First-principles data

Calculations on MgMn2N2 [P4_2/nmc, no. 137] with r²SCAN yield a ΔE_f of -0.6 eV/atom.
Calculations on AuHfTiO5 [P-1, no. 2] with HSE yield a ΔE_f of -2.5 eV/atom.
With r²SCAN+U, we obtain for Mn5Fe2O8 [P1] a ΔE_f of -1.8 eV/atom.
With r²SCAN, we obtain for Hf2Ir6B [Fm-3m, no. 225] a ΔE_f of -0.9 eV/atom.